polar Pca2₁ Hf0.5Zr0.5O2 with cation-site Al and anion-site F fractions of 6.25% and 3.12% respectively, stress-free, one quasi-random Hf15Zr15Al2O62F2 cell, uniform polarization reversal with oxygen crossing the cation planes, through Pbcm by LDA (remark: not checked against measurements) => polarisation switching barrier 133.3 meV per formula unit, energy of the switched state relative to the initial state, with the dopant sites unchanged 2.5 meV per formula unit, Ps along c (ΔP/2) 70.5 μC/cm²
sapphire (Al2O3), Zn-for-Al substitution complexed with a C-for-Al substitution (Zn_{Al}–C_{Al}), charge +2, spin 1, about C1 symmetry by DD-PBE0 on HSE06 geometries => total spin population on the Al atoms -0.03 electrons, total spin population on the C atoms 0.00 electrons, total spin population on the O atoms 2.02 electrons, total spin population on the Zn atoms 0.01 electrons
fluorinated bixbyite Y2O3(111), with 3.1 bridging F per nm², O atom (in ClMoO2; bonded to Mo, and to Y of the surface) of reacted MoO2Cl2 (split into ClMoO2 (on O and Y) and Cl (on Y)), coverage 0.52 per nm² by r2SCAN ΔSCF on r2SCAN+rVV10 geometries (remark: not checked against measurements; other products may be lower) => O 1s BE shift, initial-state part (reference: O bonded to Mo in gas-phase MoO2Cl2) -0.86 eV
w-AlN, Si-for-Al substitution complexed with a Be-for-Al substitution (Si_{Al}–Be_{Al}), charge 0, C1 symmetry, local vibrational mode: the highest of 2, mostly of atoms other than the defect's Si and Be, in a phonon gap by PBEsol at r2SCAN's lattice (remark: its lab check passed, but had no case like this) => harmonic frequency ω 588 cm-1
monoclinic ZrO2 [P2_1/c], Tc-for-Zr substitution (Tc_{Zr}), charge -3, spin 1, about C1 symmetry, nucleus: O with 1 Tc at 2.07 Å and 3 Zr at 2.09 to 2.25 Å, 2.07 Å from the atom with the most spin by r2SCAN on HSE06 geometries (remark: this charge is never the stable one; the ground state is unsure; in a test radical the isotropic part was over 25% off the all-electron value) => isotropic ¹⁷O HFCC -7.45 MHz, anisotropic ¹⁷O hyperfine coupling constant b (A∥ = a + 2b) 2.63 MHz
amorphous indium-zinc oxide (1:2 In:Zn), O atom (bonded to 2 In and 1 Zn at 2.02 to 2.18 Å), defect-free, quenched sample 5 by LAK on r2SCAN geometries (remark: such values missed their lab check; a learned potential made the glass) => NQCC C_Q for ¹⁷O 1.77 MHz
amorphous indium-gallium oxide (1:5 In:Ga), O atom (bonded to 3 Ga; to 2 Ga without the defect; 3.30 Å from the defect) at interstitial H (charge -1; as a hydroxyl; nearest metals Ga at 2.3 Å, Ga at 2.5 Å, Ga at 2.6 Å, Ga at 2.7 Å and Ga at 2.9 Å) by LAK on r2SCAN geometries (remark: such values missed their lab check; a learned potential made the glass; metals trap two of the electrons, and in HSE06 such forms are almost never as stable as charge +1; includes a lasting rearrangement of the glass) => NQCC C_Q for ¹⁷O 4.27 MHz
amorphous In-Ga-Zn oxide (In:Ga:Zn = 1:2:1), O atom (bonded to 1 In, 1 Ga and 1 Zn; 3.66 Å from the defect) at interstitial H (charge -1; as a hydroxyl; nearest metals Ga at 2.4 Å, Zn at 2.6 Å, In at 3.0 Å, Ga at 3.1 Å and Ga at 3.5 Å) by LAK on r2SCAN geometries (remark: such values missed their lab check; a learned potential made the glass; it may ionize in a larger cell; metals trap two of the electrons, and in HSE06 such forms are almost never as stable as charge +1) => NQCC C_Q for ¹⁷O 4.38 MHz
hafnium zirconium oxide HfZrO4 [Pc], Y-for-Zr substitution complexed with a N-for-O substitution (Y_{Zr}–N_{O}), polar orthorhombic phase, Hf and Zr in alternate (001) planes, charge +3, spin 1/2, on the O site with 1 Hf and 2 Zr at a mean 2.11 Å, about C1 symmetry, nucleus: Zr with 7 O at 2.07 to 2.36 Å, 3.2 Å from the atom with the most spin by HSE06 (remark: the isotropic part is numerically unsure by about 3 MHz; the isotropic part lacks core polarization) => isotropic ⁹¹Zr HFCC -15.1 MHz
oxygen interstitial close to the amorphous HfO2/amorphous InGaZnO4 interface, 0.8 Å into the amorphous InGaZnO4 from interface 2, bonded to 1 Hf + 1 In + 1 O at charge +1, bonded to 1 Ga + 2 Hf at charge -2 by HISS (remark: one site in one model; shallow levels aren't counted; includes a wider rearrangement of the stack) => energetically favored charge state with the Fermi level at the top of the valence band of amorphous InGaZnO4 1 e, defect charge state with the Fermi level at the conduction band edge of amorphous InGaZnO4 -2 e
amorphous SiO2 terminated with 2.1 OSiMe3 and 2.1 OH per nm², C atom (in C5H9N2, which has no bond to the surface; bonded to 3 H and N; C-N 1.45 Å) of reacted 1,3-dimethylimidazol-2-ylidene (turned into C5H9N2 (with H from the slab, with no bond to the surface)), coverage 0.69 per nm² by HSE06 ΔSCF on r2SCAN+rVV10 geometries (remark: its lab check passed, but had no case like this; one small patch, and a learned potential made the glass; the surface is metastable, as it has a lower form; other products may be lower) => BE(C 1s) relative to E_vac of the surface prior to adsorption (single-line experimental calibration) 292.39 eV
α-In2Se3-type monolayer Al2SSe2 (S-Al-Se-Al-Se, bottom to top), the polar form is the one with its fourfold metal below, lowest form kept from a search in a 1×1 cell, on the polar form's lattice, space group P3m1 by r2SCAN+rVV10 (remark: not checked against measurements; only roughly relaxed, and may have returned to the polar or another known form) => energy relative to the polar phase -5.00 meV per 5-atom cell, magnitude of the vacuum-level offset between its two sides 1.99 V, thickness from atomic positions (z_max − z_min) 6.09 Å